We ran DFT (PBEsol) on titanium nickelide [P-6m2] and found that its electronic DOS in a window of about ±0.2 eV centered on the Fermi energy is 1.369 states/eV per atom and its mean magnitude of the group velocity on the Fermi surface is 2.162 10⁵ m/s.
When Sr2ScNbO6 (strontium scandium niobium oxide) [Pmm2] is calculated with rSCAN, the effective mass of electrons is 0.98 m_e.
We ran rev-vdW-DF2 on TiSeTe [P-6m2] and found that its crystallographic density Dx is 5.776 g/cm³, its average distance from each atom to its closest neighbor is 2.685 Å, its lattice constant a is 3.581 Å, its cell parameter along the c axis is 13.17 Å and its average nearest-neighbor distance at the 6-coordinate Ti site is 2.685 Å. In the lab, TiSeTe (CdI2 type, P-3m1) shows a density of 5.79 g/cm³ (X-ray diffraction).
When Pb2SnTiO6 [Imm2] is calculated with DFT (PBEsol), the reciprocal of the direction-averaged inverse hole effective mass is 0.626 m_e.